Computed values

We ran r²SCAN on lead substituting for aluminum in cubic Cu4Al (No. 198) (25% Pb) and found that its near-Fermi-level density of states (DOS, window half-width ≈ 0.4 eV) is 0.223 states/eV per atom. When Sr2Ir2GaSi (P4mm) is calculated with r²SCAN, the near-Fermi-level density of states (DOS, window half-width ≈ 0.4 eV) is 0.451 states/eV per atom. When hexagonal Ti4AlGeC2 (No. 187) is calculated with DFT-LDA, the near-Fermi-level density of states (DOS, window half-width ≈ 0.4 eV) is 0.410 states/eV per atom. When Pd6TeS5 (R32) is calculated with HSE, the near-Fermi-level density of states (DOS, window half-width ≈ 0.4 eV) is 0.446 states/eV per atom. We ran HSE on trigonal YScAu2Ge2 (No. 156) (remark: doubtful: the average over energy may be far from the value at the Fermi level itself, and can even change the other way) and found that its near-Fermi-level density of states (DOS, window half-width ≈ 0.4 eV) is 0.313 states/eV per atom. When In2Te (Cmcm) is calculated with r²SCAN, the near-Fermi-level density of states (DOS, window half-width ≈ 0.4 eV) is 0.326 states/eV per atom. We ran GGA-PBEsol on Sn substituting for Ge in Y2CdGe2 (P4/mbm) (1 in 12) and found that its near-Fermi-level density of states (DOS, window half-width ≈ 0.4 eV) is 0.327 states/eV per atom. When tetragonal YZrBi (No. 139) is calculated with GGA-PBEsol, the near-Fermi-level density of states (DOS, window half-width ≈ 0.4 eV) is 0.902 states/eV per atom. When zirconium substituting for tungsten (site 1 of 3) in hexagonal Nb2W5C2N5 (No. 187) (6.67% Zr) is calculated with DFT-LDA, the near-Fermi-level density of states (DOS, window half-width ≈ 0.4 eV) is 0.293 states/eV per atom. When cubic Co2Al3Si (No. 227) is calculated with r2SCAN+rVV10, the near-Fermi-level density of states (DOS, window half-width ≈ 0.4 eV) is 0.315 states/eV per atom. We ran GGA-PBEsol on Zr substituting for V in V2CrB6 (P6/mmm) (1 in 12) and found that its near-Fermi-level density of states (DOS, window half-width ≈ 0.4 eV) is 0.443 states/eV per atom, its spin polarization around the Fermi energy is 9.54 % and its maximum spin magnetic moment on a single atom is 1.080 μ_B. We ran HSE on trigonal HfTi3Al2 (No. 164) and found that its near-Fermi-level density of states (DOS, window half-width ≈ 0.4 eV) is 0.707 states/eV per atom. When tin substituting for titanium in B11 TiAg (No. 129) (1 in 16) is calculated with r²SCAN, the near-Fermi-level density of states (DOS, window half-width ≈ 0.4 eV) is 0.523 states/eV per atom. We ran HISS on oxygen substituting for carbon (next to 6 Zr) in trigonal ZrTaCSn (No. 164) (1 in 8) and found that its near-Fermi-level density of states (DOS, window half-width ≈ 0.4 eV) is 0.311 states/eV per atom. When orthorhombic MgRh3B (No. 38) is calculated with optB86b-vdW, the near-Fermi-level density of states (DOS, window half-width ≈ 0.4 eV) is 0.656 states/eV per atom. When iron substituting for manganese in tetragonal Y2MnNi4P3 (No. 115) (1 in 4) is calculated with r²SCAN, the near-Fermi-level density of states (DOS, window half-width ≈ 0.4 eV) is 0.533 states/eV per atom, the spin polarization around the Fermi energy is -3.48 %, the M_tot per cell is 14.79 μ_B and the maximum spin magnetic moment on a single atom is 3.558 μ_B. We ran r²SCAN on copper substituting for manganese in cubic MnFeSi2 (No. 225) (1 in 8) and found that its near-Fermi-level density of states (DOS, window half-width ≈ 0.4 eV) is 0.555 states/eV per atom. We ran HSE on niobium substituting for tantalum (site 1 of 3) in tetragonal TiTaC2 (No. 99) (1 in 12) and found that its near-Fermi-level density of states (DOS, window half-width ≈ 0.4 eV) is 0.220 states/eV per atom. When orthorhombic Hf2ZrTiN2 (No. 38) is calculated with BEEF-vdW, the near-Fermi-level density of states (DOS, window half-width ≈ 0.4 eV) is 0.481 states/eV per atom. When monoclinic Pd2InSb (No. 14) is calculated with HSE, the near-Fermi-level density of states (DOS, window half-width ≈ 0.4 eV) is 0.232 states/eV per atom. When tetragonal CuAu3Li16 (No. 87) is calculated with HSEsol+SOC, the near-Fermi-level density of states (DOS, window half-width ≈ 0.4 eV) is 0.302 states/eV per atom. When a neutral vanadium monovacancy (site 1 of 5) in monoclinic V11Fe (No. 12) (24-atom cell) is calculated with r2SCAN+rVV10, the near-Fermi-level density of states (DOS, window half-width ≈ 0.4 eV) is 1.283 states/eV per atom. When nickel substituting for copper in orthorhombic SrCu2O3 (No. 65) (1 in 12) is calculated with r²SCAN (remark: doubtful), the near-Fermi-level density of states (DOS, window half-width ≈ 0.4 eV) is 0.210 states/eV per atom, the M_tot per cell is 0.899 μ_B and the maximum spin magnetic moment on a single atom is 0.506 μ_B. We ran DFT-LDA on selenium substituting for antimony (next to 2 B) in tetragonal In2BSb3 (No. 119) (1 in 15) (remark: doubtful: a missing or small moment may come from starting with too little spin, or none) and found that its near-Fermi-level density of states (DOS, window half-width ≈ 0.4 eV) is 0.169 states/eV per atom.